Simulation summary

Formula, Symmetry, Case, Functional, Isotope shift of the harmonic wavenumber (¹⁸O in place of ¹⁶O at the defect's O) [cm-1]
diamond-cubic Ge, Fd-3m, "As on Ge's site next to interstitial O, at the measured lattice, charge +1, C1 symmetry, local vibrational mode: the 2nd highest of 2", r²SCAN, -13.7